First-principles data

formula; symmetry; functional; result; experimental value
monoclinic AlPO4; P2_1; r2SCAN; "calculated density 2.20 g/cm3; decomposition energy (negative if stable) 10 meV/atom; cohesive energy per atom 5.91 eV per atom"; AlPO4 (phase not stated): density = 2.56 g/cm³ (specific gravity)
monoclinic ZnAg4S3; P2_1; r²SCAN+rVV10; E_form -0.30 eV per atom; -
Sc3Ge2; P63mc; r2SCAN; atomic volume 20.0 Å³/atom; -
monoclinic TiPb2O6; P2/c; r²SCAN+rVV10; atomic volume 12.3 Å³/atom; -